First-principles data

At the r2SCAN+rVV10 level, a shorted capacitor of tetragonal (P4mm) PbTiO3 (001) between Rh(001) electrodes (16 cation planes thick, ending in TiO2 below and PbO above, fcc Rh strained to fit the film, abrupt single-domain model, polarized toward the top interface, planes counted from the interface that the polarization points away from) (remark: not checked against measurements) shows an electronic density of states D(EF) in cation layer 1 of 0.089 per eV per cation, an electronic density of states D(EF) in cation layer 2 of 0.0041 per eV per cation, an electronic density of states D(EF) in cation layer 3 of 0.0015 per eV per cation, an electronic density of states D(EF) in cation layer 4 of 0.00017 per eV per cation, an electronic density of states D(EF) in cation layer 5 of 5.2e-05 per eV per cation and an electronic density of states D(EF) in cation layer 6 of 7.8e-06 per eV per cation.
According to r2SCAN+rVV10, a shorted capacitor of polar (Pca21) Hf0.5Zr0.5O2 (111) between Pt(111) electrodes (6 cation planes thick, ordered alloy, fcc Pt strained to fit the film, abrupt single-domain model, polarization counted from cubic fluorite, polarized from bottom to top, with one O vacancy just under cation plane 3 from the bottom (by its place in the cubic fluorite), on a site that is fourfold in the bulk, one per 45 Å², neutral cell, planes counted from the interface that the polarization points away from) (remark: not checked against measurements; an electrode reconstructed) has an electronic density of states D(EF) in cation layer 1 of 0.050 per eV per cation, an electronic density of states D(EF) in cation layer 2 of 0.0034 per eV per cation, an electronic density of states D(EF) in cation layer 3 of 0.00014 per eV per cation, an electronic density of states D(EF) in cation layer 4 of 0.00014 per eV per cation, an electronic density of states D(EF) in cation layer 5 of 0.0026 per eV per cation and an electronic density of states D(EF) in cation layer 6 of 0.043 per eV per cation.
According to r2SCAN+rVV10, a shorted metal-ferroelectric-metal structure of Pca2_1 Hf0.5Zr0.5O2(001) with N-terminated HfN(111) as top and bottom electrodes (film of 8 cation layers, ordered alloy, rock-salt HfN strained to the film lattice, abrupt monodomain model, polarization zero in cubic fluorite, planes indexed from the interface at the tail of P) (remark: not checked against measurements; the electrode is strained by up to 5.3%; an electrode reconstructed) has an electronic density of states D(EF) in cation layer 1 of 0.00024 per eV per cation, an electronic density of states D(EF) in cation layer 2 of 1.9e-05 per eV per cation, an electronic density of states D(EF) in cation layer 3 of 1.3e-05 per eV per cation, an electronic density of states D(EF) in cation layer 4 of 0.00020 per eV per cation, an electronic density of states D(EF) in cation layer 5 of 0.00086 per eV per cation and an electronic density of states D(EF) in cation layer 6 of 0.015 per eV per cation.
According to r2SCAN+rVV10, the Al(111)/wz-Al0.67Sc0.33N(0001)/Al(111) heterostructure under short-circuit conditions (8 cation planes thick, ordered alloy with zigzag chains of the rarer cation, fcc Al strained to fit the film, abrupt single-domain model, polarized from bottom to top, with one N vacancy in the layer of cation plane 3 from the bottom, one per 55 Å², neutral cell, planes counted from the interface that the polarization points away from) (remark: not checked against measurements; an electrode reconstructed) has an electronic density of states D(EF) in cation layer 1 of 0.050 per eV per cation, an electronic density of states D(EF) in cation layer 2 of 0.0083 per eV per cation, an electronic density of states D(EF) in cation layer 3 of 0.0021 per eV per cation, an electronic density of states D(EF) in cation layer 4 of 0.00037 per eV per cation, an electronic density of states D(EF) in cation layer 5 of 0.00023 per eV per cation and an electronic density of states D(EF) in cation layer 6 of 0.00081 per eV per cation.
According to r2SCAN+rVV10, a shorted metal-ferroelectric-metal structure of Pca2_1 HfO2(001) with Ti-terminated TiN(111) as top and bottom electrodes (8 cation planes thick, rock-salt TiN strained to fit the film, abrupt single-domain model, polarization counted from cubic fluorite, with 1/2 O removed and 1/2 F added for each outermost cation at its top interface, polarized away from the top interface, planes counted from the interface that the polarization points away from) (remark: not checked against measurements) has an electronic density of states D(EF) in cation layer 1 of 0.14 per eV per cation, an electronic density of states D(EF) in cation layer 2 of 0.012 per eV per cation, an electronic density of states D(EF) in cation layer 3 of 0.00054 per eV per cation, an electronic density of states D(EF) in cation layer 4 of 5.7e-05 per eV per cation, an electronic density of states D(EF) in cation layer 5 of 0.00011 per eV per cation and an electronic density of states D(EF) in cation layer 6 of 0.0014 per eV per cation.